DFT results

Within DFT (r2SCAN), near-interfacial O_i defect in an a-Al2O3/a-In3GaZn2O8 stack (distance to interface 1 = 1.3 Å, in a-Al2O3, CN(O) = 2 at q = +2, CN(Al) = 3 at q = -2) (remark: one site in one model; the glass itself may hold the carrier; includes a wider rearrangement of the stack; the defect moves or rebonds away from this site; not converged with the cell's size; its depth differs with its charge; the same calculation in HSE06 missed its lab check) is found to have a Fermi level above the amorphous In3GaZn2O8 VBM at which charge states 0 and -2 have equal formation energy of 0.75 eV.